{"compound": "indium fluoride", "space_group": "R-3c", "method": "r²SCAN", "formation energy per atom [eV atom⁻¹]": -2.81, "experimental value": "formation enthalpy = -1189.9 kJ/mol (298 K)"}
{"compound": "Ag3PSe4", "space_group": "Pmn21", "method": "r²SCAN+rVV10", "formation energy per atom [eV atom⁻¹]": -0.14}
{"compound": "SrIn2Se2S2", "space_group": "F222", "system": "bands: hse06, direction: fastest, kelvin: 300, field: 100, length: 50", "method": "ensemble Monte Carlo (on r²SCAN's valleys corrected by HSE06)", "electron drift mobility in the field direction from Monte Carlo simulation [cm²/Vs]": 200}
{"compound": "PtZn2Si(3 2 1) slab", "space_group": "I-42d", "method": "r²SCAN", "remark": "perhaps lowered by a distortion", "specific surface energy [J/m²]": 0.04}
{"compound": "Pd3Au2Cd", "space_group": "P4/nmm", "method": "r²SCAN", "r2SCAN plasma frequency [eV]": 4.66, "electrical resistivity of a square nanowire 8 nm wide at 300 K (r2SCAN) [uOhm cm]": 27.4, "phonon-limited resistivity at 77 K from the Ziman formula (r2SCAN) [uOhm cm]": 1.00, "τ_Drude(300 K) [fs]": 44.4, "r2SCAN phonon-limited TCR at 300 K [% per K]": 0.348, "ρ_max/ρ_min over crystal directions in r2SCAN": 1.05}
{"compound": "AsSe2", "space_group": "P-3m1", "method": "rev-vdW-DF2", "formation energy per atom [eV atom⁻¹]": -0.01}
{"compound": "KSbS2", "space_group": "C2/c", "method": "r²SCAN+rVV10", "bulk elastic modulus [GPa]": 21}
{"compound": "Zn2W3O8", "space_group": "R-3m", "method": "r²SCAN+U", "modulus of rigidity [GPa]": 77, "elastic modulus (E) [GPa]": 201}